DFT results

TaNbVC2 [R3m, No. 160], point defect Si(C) (next to 3 Ta and 3 V), 1 in every 14 substituted; DFT (PBEsol); density of states within about 0.4 eV of the Fermi level: 0.427 states/eV per atom
V3Mn2Al2 [R-3m, No. 166]; BLYP (remark: doubtful); density of states within about 0.4 eV of the Fermi level: 0.837 states/eV per atom; spin polarisation near the Fermi level: -21.50 %; largest spin moment on one atom: 1.282 μB
PdNb2S6 [C2/m, No. 12]; r2SCAN+D3(BJ); density of states within about 0.4 eV of the Fermi level: 0.130 states/eV per atom
La2PtPdP2 [P-6m2, No. 187], neutral point defect H(i), supercell of 24 atoms; SCAN; density of states within about 0.4 eV of the Fermi level: 0.263 states/eV per atom
TaIr [Pmma, No. 51]; hybrid DFT (HSE06); density of states within about 0.4 eV of the Fermi level: 0.616 states/eV per atom
Fe5Ni6Cu [Cmmm]; DFT (PBEsol); density of states within about 0.4 eV of the Fermi level: 0.850 states/eV per atom; spin polarisation near the Fermi level: -39.43 %; largest spin moment on one atom: 2.639 μB
Ba4SbS2 [P2_1/m, No. 11]; DFT (r2SCAN); density of states within about 0.4 eV of the Fermi level: 0.548 states/eV per atom
Ba2Pt8As [Cm, No. 8], point defect Sr(Ba), 1 in every 6 substituted; DFT (r2SCAN); density of states within about 0.4 eV of the Fermi level: 0.478 states/eV per atom
PdPt11Te6 [P1, No. 1], near configuration; r2SCAN+SOC; density of states within about 0.4 eV of the Fermi level: 0.449 states/eV per atom
TaMoN [P4/nmm, No. 129], point defect Ca(Ta), 1 in every 8 substituted; DFT (PBEsol); density of states within about 0.4 eV of the Fermi level: 0.298 states/eV per atom
GeSiC [Cm, No. 8]; DFT (PBEsol); density of states within about 0.4 eV of the Fermi level: 0.184 states/eV per atom
Sc3Mn2IrSn3 [Amm2, No. 38]; BLYP; density of states within about 0.4 eV of the Fermi level: 0.791 states/eV per atom; spin polarisation near the Fermi level: -29.17 %; largest spin moment on one atom: 3.269 μB